PBEsol predicts that Fe2MgSr3O9 (P-3m1, no. 164) has a volume of 11.2 Å³/atom.
revTPSS predicts that NiCo7 (Fm-3m, no. 225) has a computed band gap of 0.00 eV.
LDA predicts that Y2TeO6 (I-42m, no. 121) (remark: doubtful: it includes the strain energy of another functional's geometry) has a formation energy of -2.68 eV/atom.
PBEsol predicts that Ga3FeMn2 (P4/mmm, no. 123) has a volume of 12.6 Å³/atom.
rev-vdW-DF2 predicts that CIN (Pmmn, no. 59) has a hole mass (harmonic mean over directions) of 1.101 m_e.
optB88-vdW gives KHBr2 (I4/mcm, no. 140) (+4.5% shear strain between [001] and [100]) a hole mass (harmonic mean over directions) of 0.991 m_e, an energy relative to the unstrained cell of 0.945 meV/atom and a shear stress of 0.259 GPa.
r2SCAN predicts that Ti4GeC2P (P-6m2, no. 187) (+0.5% uniaxial strain along [11-20]) has a volume of 13.0 Å³/atom.
LDA gives AlGa4As5 (I-4, no. 82) (+1.5% biaxial strain in the (001) plane) a hole mass (harmonic mean over directions) of 0.092 m_e, an energy relative to the unstrained cell of 3.567 meV/atom and a mean in-plane stress, positive in tension of 1.693 GPa.